We ran r²SCAN on Sc6Al3GaN10 (scandium aluminum gallium nitride) [Amm2, no. 38] and found that its average nearest-neighbor distance around Al (CN = 6) is 2.158 Å.

We ran GGA-PBE on Sc2AlN3 (scandium aluminum nitride) [C2/m, no. 12] and found that its average nearest-neighbor distance around Al (CN = 6) is 2.135 Å.

When ScAlN2 (scandium aluminum nitride) [Cm, no. 8] is calculated with r²SCAN, the average nearest-neighbor distance around Al (CN = 6) is 2.097 Å.

When YSc4AlGaN7 [Cm] is calculated with GGA-PBEsol, the average nearest-neighbor distance around Al (CN = 6) is 2.129 Å and the average nearest-neighbor distance around Ga (CN = 6) is 2.234 Å.

We ran GGA-PBE on Y2Sc3AlIn2N8 [Pmm2, no. 25] and found that its average nearest-neighbor distance around Al (CN = 6) is 2.214 Å.

When Al3InN4 [C2/m] is calculated with GGA-PBE, the average nearest-neighbor distance around Al (CN = 6) is 2.096 Å.